Computed values

MACE-MPA-0 (machine-learned potential) gives HfZrNbGeO₈ [I4̄, #82] (remark: without LO-TO splitting) a highest phonon wavenumber at q = 0 (without LO–TO splitting) of 667 cm^-1.

DFT-PBE predicts that MnCdTe₂ (manganese cadmium telluride) [R3m, #160] (AFM, alternating (101̄1) planes) has a largest local spin magnetic moment μ_spin of 4.748 μ_B.

PET-OMat-S (machine-learned potential) predicts that TlCaF₃ (thallium calcium fluoride) [Pm3̄m, #221] has a lowest optical phonon frequency at Γ (imaginary shown as negative) of -39.05 cm^-1.

DFT-PBE predicts that Na₂TaNbO₆ (sodium tantalum niobium oxide) [P4/mmm, #123] (remark: doubtful) has a CBM effective mass of 0.41 m0.

DFT-r2SCAN gives a sheet of SnSe2 (+3% biaxial strain in its plane) a CBM effective mass of 0.35 m0.

DFT (LDA) gives intermetallic AgCu₂Sn [Pmn2₁, #31] (biaxial ε∥ = -1%, (001) plane) a mean density of states in a window of roughly ±0.2 eV centred on EF of 0.284 states/eV per atom.

DFT-PBEsol gives Ba₃SrZr₂Nb₂O₁₂ [I4mm, #107] (under uniaxial strain of -0.5% in the [001] direction) a mean density of states in a window of roughly ±0.4 eV centred on EF of 0.195 states/eV per atom, a strain energy of 0.368 meV atom⁻¹ and a uniaxial stress (+ tensile, − compressive) of -1.530 GPa.

DFT-PBE gives Ge₃SiO₈ [P2/m, #10] (under uniaxial strain of -0.8% in the [001] direction) a strain energy of 0.433 meV atom⁻¹ and a uniaxial stress (+ tensile, − compressive) of -1.596 GPa.